We ran hybrid DFT (HSE06) on an O vacancy near the interface of SiO<sub>2</sub> on the ±c polar faces of 4H-SiC (2.6 Å into the amorphous SiO2 from interface 2, the C face, (000-1), of 4H-SiC against SiO2, total charge 0, reaction: Si-Si + H2O → Si-OH + H-Si) (remark: one path at one site in one model; an end point may not be fully relaxed; the top is that of the reactants' approach, before the bond breaks; the bond breaks after this top; not checked against measurements) and found that its activation energy for the reverse reaction, E<sub>a</sub>,r is 2.85 eV.
We ran hybrid DFT (HSE06) on an As DB (AsGaIn back-bonded) near Al<sub>2</sub>O<sub>3</sub>/In<sub>0.5</sub>Ga<sub>0.5</sub>As(001) with As termination (1.4 Å into the In0.5Ga0.5As from interface 2, the lower As-terminated (001) face of In0.5Ga0.5As against Al2O3, total charge 0, reaction: among the atoms of As-Cl + H2O, a step that breaks As-Cl, Al-O, Al-O and O-H and forms As-O, O-H, O-Al, Al-Cl and Al-O) (remark: one path at one site in one model; a more direct path may be much lower; an end point may not be fully relaxed; the climb out of an intermediate well exceeds this barrier; more than one step, with one saddle converged; not checked against measurements) and found that its activation energy for the reverse reaction, E<sub>a</sub>,r is 0.48 eV.